Simulation summary

1. clean (110) surface of tungsten, reaction Hf(NMe2)4 → C8H23HfN4* + H* (by C-H scission; Hf(NMe2)4 = tetrakis(dimethylamido)hafnium) at a full inhibitor layer of (diethylamino)trimethylsilane (bound by SiMe3(NEt2) → SiC7H18N* + ½ H2; 2.0 per nm²), less one molecule per cell,, simulation cell cross-section 1.48 nm²: optB88-vdW//r2SCAN+rVV10 (remark: not checked against measurements) reaction energy with the products still adsorbed, referenced to the separated reactants -2.26 eV
2. zinc-blende gallium monophosphide in F4̄3m, #216, phosphorus vacancies, net charge +1 e: r2SCAN + T-matrix (remark: not checked against measurements; the defect's scattering is probably a little low; a weak resonance can come from the cell's size; a lower structure may have been missed; this charge state may not be the stable one; rough, as an atom is too loosely held to be harmonic) phonon frequency at the scattering resonance 0.87 THz
3. Ruddlesden-Popper phase Sr₂TiO₄ with 2 Hf substituted for Ti in a cell of 4 formula units, lowest arrangement found, stress-free, space group P21/c, the ideal Ruddlesden-Popper cell's axes a ≤ b: PBEsol on r2SCAN+rVV10 geometries (remark: this method missed its lab check) ε∞,aa 4.55, b-axis optical permittivity 4.55, ε^∞_cc 4.50
4. beta-Ga₂O₃ (C2/m) containing 1.6×10²¹ hafnium atoms per cubic centimeter in place of 4.17% of its gallium atoms, ordered neutral dopants, site CN = 6 (O neighbors), undoped-host lattice (r2SCAN), site sym. m, w/o SOC: TASK on r2SCAN geometries (remark: the same calculation in HSE06 missed its lab check) calculated bandgap shift upon doping, measured between the host-like band edges 0.074 eV